Simulation summary

* La3Rh9B2Ge (P-3m1), neutral Rh vacancy (10-fold site), 30-atom cell, from the pure elements: r2SCAN+D3(BJ)-ATM formation energy 0.23 eV
* SrGd₂O₄ (Fd3̄m, no. 227), Y incorporated on the Sr sublattice, on 1 of 4 sublattice sites: DFT-r2SCAN (remark: doubtful: it includes the strain energy of another functional's geometry) substitution energy 0.59 eV
* Y₂NiGe (P2₁/m, no. 11), (010) surface plane, 4.1 Å thick: DFT-HSE06 theoretical band gap 0.32 eV
* TiIrCoGe (I4̄m2, no. 119): DFT-r2SCAN theoretical gap between filled and empty levels 0.000 eV
* W₄Mo₃ (R3m, no. 160): PET-OMat-S (machine-learned potential) bulk modulus 275 GPa
* Sn₃Si₄Ge₇ (R3, no. 146), neutral Si vacancy (site 1 of 2), 28-atom supercell: DFT-PBEsol (remark: doubtful) net spin moment of the cell 0.200 μB, largest spin moment on one atom 0.020 μB
* LuPtAl (Pnma, no. 62), (001) surface plane, 11.5 Å thick: DFT-r2SCAN density of states within about 0.2 eV of the Fermi level 0.586 states/eV per atom
* Sc₂Pt₄AlSi (Amm2, no. 38): DFT-PBEsol density of states within about 0.4 eV of the Fermi level 0.333 states/eV per atom